{"formula": "PdAl", "sg": "P213", "case": "jump of one host Al atom into a neighboring Al vacancy, 3.01 Å jump with fractional vector -0.19, 0.31, 0.5", "xc": "LAK + a wind-force scattering model", "remark": "the same calculation in r2SCAN missed its lab check; its sign is often wrong in transition metals", "electromigration wind-force coefficient K, Z*_wind × ρ, with j parallel to the jump vector (negative = force in the direction of electron flow) [μΩ cm]": -110}
{"formula": "zinc-blende GaAs", "sg": "F-43m", "case": "N-on-As substitution paired with an interstitial H atom, ground-state structure at each charge state q", "xc": "HSE06 hybrid DFT", "P_min (q = 0), lowest principal value of the elastic dipole tensor Pij (P > 0 for expansion) [eV]": -9.7, "intermediate eigenvalue of the elastic dipole tensor in charge state 0 (positive for lattice expansion) [eV]": -9.7, "largest principal value of the elastic dipole tensor in charge state 0 (positive for lattice expansion) [eV]": 4.1}
{"formula": "dissociation step *OCHNCHC(O)O → *CHNCHO + *CO2 on the (111) facet of Cu", "xc": "rev-vdW-DF2", "C–C distance at the transition state (breaking bond) [Å]": 2.16, "ν_imag of the transition state (magnitude, slab frozen) [cm-1]": 326, "net Bader charge of the adsorbate at the transition state [e]": -1.05, "ZPE difference between transition state and initial state [eV]": -0.07}
{"formula": "tetragonal polymorph of HfO2 (P42/nmc) with 12.5% of its cation sites taken by La and 12.5% by Nb", "case": "unstressed, disorder represented by a single Hf24La4Nb4O64 quasirandom cell", "xc": "HSE06 on r2SCAN+rVV10 geometries", "remark": "not checked against measurements", "highest occupied state relative to that of the ferroelectric Pca2_1 phase (anion alignment) [eV]": -0.06, "CBO with respect to the polar Pca21 phase, aligned at the anions [eV]": 0.12}